Computed values

We ran PBEsol on TaNbP2O10 in #38 and found that its enthalpy of formation is -2.35 eV per atom.
When SrAlSi in #129 is calculated with rSCAN (remark: doubtful: it includes the strain energy of another functional's geometry), the enthalpy of formation is -0.33 eV per atom.
When MoIr3 in #194 is calculated with BEEF-vdW, the enthalpy of formation is -0.33 eV per atom.
We ran rMS-RPBEl on LaHg3Al in #107 and found that its enthalpy of formation is -0.46 eV per atom.
We ran vdW-DF-C09 on YGaAl2N4 in #8 (remark: doubtful: it includes the strain energy of another functional's geometry) and found that its enthalpy of formation is -1.35 eV per atom.
When RhCuAg4 in Pmmm is calculated with r2SCAN, the enthalpy of formation is 0.17 eV per atom.
When PtPd6Cu in #225 is calculated with GAM, the enthalpy of formation is -0.05 eV per atom.
We ran PET-MAD-S 1.6 (machine-learned potential) on MgZn5S5Se in P3m1 and found that its enthalpy of formation is -1.09 eV per atom.
When TaTiSi2As2 in P4mm is calculated with PET-OMAD-S (machine-learned potential), the enthalpy of formation is -0.67 eV per atom.
We ran AM05 on Ca3Zr2TiN6 in #12 (remark: doubtful: it includes the strain energy of another functional's geometry) and found that its enthalpy of formation is -1.74 eV per atom.
We ran r2SCAN on LaFe2C2 in #139 and found that its enthalpy of formation is -0.12 eV per atom.
We ran r²SCAN+D3(BJ)+SOC on Li2LaBiTe4 in #10 and found that its enthalpy of formation is -1.07 eV per atom.